DFT results

crystal  symmetry  case  theory  result
C26H37ClO6SSi  #1  -  HSE06  theoretical VBM–CBM gap 3.72 eV
C12H8CdI2N2  #15  -  r²SCAN+rVV10  ΔE_hull 177 meV atom⁻¹; crystal binding energy relative to isolated atoms 5.08 eV per atom; volumetric mass density 2.73 g/cm3; formation energy E_f calculated with spin–orbit coupling (SOC) -0.079 eV per atom
Ta5Ga2Si  #140  -  r2SCAN  3p orbital population per Si atom (occupied states) 2.9; band center ε_3p − EF of occupied Si states -3.60 eV
YAuSnSeS2  Cmcm  -  r²SCAN+SOC  magnitude of the valence-band spin splitting 0.00 meV; valence-band spin-splitting coefficient α 0.00 eV Å; spin splitting ΔCB 0.00 meV; spin-splitting strength α in the conduction band 0.00 eV Å
HfGeMoO6  #102  -  r²SCAN+U shifted to the HSE06 gap  long-wavelength limit of the optical refractive index n∞ 2.23; high-frequency dielectric constant 4.97; real refractive index (589 nm) 2.19; birefringence Δn at long wavelengths 0.107; birefringence at 589 nm 0.106; optical absorption edge at 1 μm⁻¹ (direct transitions only) 1.91 eV
Ba3SrS4  P4/mmm  -  r²SCAN+rVV10 shifted to the HSE06 gap  optical absorption edge at 1 μm⁻¹ (direct transitions only) 3.26 eV; theoretical offset of the absorption onset above the band gap 0.14 eV; optical absorption edge at 10 μm⁻¹ (direct transitions only) 3.67 eV; direct contribution to the absorption coefficient at 589 nm 0.00 per μm; η_max of an ideal 0.5 μm thick solar cell (direct transitions only) 2.5 %
Sr2ScAu3Sn4  #115  -  r2SCAN  average Bader charge of Sr 1.44 e; average Bader charge of Sc 1.51 e; average Bader charge of Au -1.14 e; average Bader charge of Sn -0.24 e
C12H16ClN3O2S  #2  -  r²SCAN+rVV10  electron effective mass along a direction 5° from [001] 1.6 mₑ; conduction-band effective mass at 4° from the a axis 4.9 mₑ
RbKSn2As2  #156  -  r²SCAN+rVV10  volume per atom 32.0 A^3/atom
Cs3Ca2PbI9  #164  -  r²SCAN+rVV10  centre of gravity of the occupied I 5p states with respect to the top of the valence band -1.09 eV
Sc2TeSe  P-6m2  -  r2SCAN  3d orbital population per Sc atom (occupied states) 2.0; band center ε_3d − EF of occupied Sc states -2.77 eV; 5s orbital population per Te atom (occupied states) 1.7; band center ε_5s − EF of occupied Te states -12.83 eV; 5p orbital population per Te atom (occupied states) 4.7; band center ε_5p − EF of occupied Te states -4.46 eV
Sr5MnFe4O10  #69  -  r²SCAN+U shifted to the HSE06 gap  long-wavelength limit of the optical refractive index n∞ 2.24; high-frequency dielectric constant 5.01; real refractive index (589 nm) 2.22; birefringence Δn at long wavelengths 0.299; birefringence at 589 nm 0.246; optical absorption edge at 1 μm⁻¹ (direct transitions only) 1.66 eV
Sr2Pt3Si5  Ibam  -  r2SCAN  color coordinate L* 74; CIE a* 3; CIE b* 5; CIE 1976 a,b chroma 6
MoPd6Cu  #123  -  r2SCAN  ρ × λ (worst axis) 29.3 ×10⁻¹⁶ Ω m²
LaCu4Ge2  Cmmm  -  r2SCAN  4s orbital population per Ge atom (occupied states) 1.4; band center ε_4s − EF of occupied Ge states -9.05 eV; 4p orbital population per Ge atom (occupied states) 3.2; band center ε_4p − EF of occupied Ge states -3.35 eV
K2Th(AsO4)2  #14  -  r2SCAN  electron effective mass mn* (density of states) 0.56 mₑ; effective conduction band density of states (300 K) 1e+19 cm⁻³; energy difference between the first and second conduction bands 0.64 eV; effective mass (holes) 19 mₑ; valence-band density-of-states effective mass 20 mₑ; effective DOS Nv (T = 300 K) 2.3e+21 cm⁻³
RbTlV2Cl8  #148  -  r²SCAN+U+rVV10  local magnetic moment on V 1.66 Bohr magnetons
EuSe  Pm-3m  151Eu Mössbauer spectrum  r²SCAN+rVV10  Eu Mössbauer shift δ (w.r.t. EuF3) -11.6 mm/s; Eu quadrupole coupling constant 0.00 mm/s
Y2Cu3Ga2  C2/m  -  r2SCAN  nearest-neighbour spacing d(Cu–Cu) 2.46 angstrom; minimum Cu–Ga interatomic distance 2.50 angstrom; minimum Y–Cu interatomic distance 2.90 angstrom
CrFeAl2  #225  -  r2SCAN  reflectance at 450 nm 43 %; reflectance at 550 nm 42 %; reflectance at 633 nm 39 %; reflectance at 650 nm 40 %
LuNiGe3  Cmmm  -  r2SCAN  ρ × λ (worst axis) 52.4 ×10⁻¹⁶ Ω m²
RbCu2HfCl8  #2  -  HSE06  theoretical direct gap Eg^dir 1.08 eV; theoretical band gap including spin-orbit coupling 1.08 eV
C16H8Br4I3S12  P-1  -  r²SCAN+rVV10  daylight transmission at 10 nm thickness 77 %; width of the energy range where the principal components of Re ε differ in sign 0.12 eV; avg. Im ε_inter for λ from 800 to 2500 nm 1.4
Cs4TlF5  #79  -  r2SCAN  r²SCAN bandgap excluding SOC 5.15 eV